With revPBE, we obtain for TiWO4 (Cmmm) (-2.4% (001) biaxial strain) a calculated VBM–CBM gap of 0.00 eV.